First-principles data

With r2SCAN+U, we obtain for F₆LaNi in P1̄, No. 2 a magnetic moment per atom of 0.00 μB per atom.